DFT results

formula, symmetry, functional, remark, calculated blueshift of the absorption onset from the bandgap [eV], energy at which direct absorption first reaches 10 per micrometre [eV], coefficient of direct absorption for 589 nm light [per μm], photovoltaic efficiency limit of a 0.5 μm film from direct optical transitions [%]
NaLi2TlBr6, R3, r2SCAN+rVV10 shifted to the HSE06 gap, -, 0.05, 2.85, 0.00, 9.8
orthorhombic NaCuNi2F8, "Cmmm, no. 65", r2SCAN+U shifted to the HSE06 gap, -, 0.18, 1.99, 21, 23.0
monoclinic CsK2BP2, "C2/c, no. 15", r2SCAN+rVV10 shifted to the HSE06 gap, -, 0.44, 2.90, 0.00, 5.5
orthorhombic SmTmS3, "Pnma, no. 62", r2SCAN shifted to the HSE06 gap, 4f levels left out, 0.55, 3.08, 1.0, 13.0
monoclinic Ba2GdCu5S6, "C2/m, no. 12", r2SCAN shifted to the HSE06 gap, -, 0.57, 2.97, 0.14, 12.1
monoclinic Rb3NpF6, "C2, no. 5", r2SCAN shifted to the HSE06 gap, -, 2.00, 4.82, 0.00, 2.3
monoclinic Hg7P4Br6, "P21/c, no. 14", r2SCAN+rVV10 shifted to the HSE06 gap, -, 0.27, 3.06, 0.00, 8.2
tetragonal Cd2SnS4, "I-4, no. 82", r2SCAN+rVV10 shifted to the HSE06 gap, -, 0.04, 3.38, 0.00, 13.5